{"compound": "Ge4SSeTe2", "space_group": "Pm", "system": "under biaxial strain of -1.5% in the (010) plane, other dimensions fixed", "method": "HSE", "computed smallest direct gap [eV]": 0.461}